wurtzite GaN with Zn on 25% of the cation sites and Zr on 25% of the cation sites, stress-free, one quasi-random Ga24Zn12Zr12N48 cell | hybrid DFT (HSE06) (remark: not checked against measurements) | vL along c at constant D: 6.41 km/s
wurtzite GaN doped with 16.7% La on the cation sites, (0001) epitaxial film, +1% biaxial strain, alloy modeled by one Ga40La8N48 SQS | r2SCAN+rVV10 (remark: not checked against measurements) | vL along c at constant D: 6.83 km/s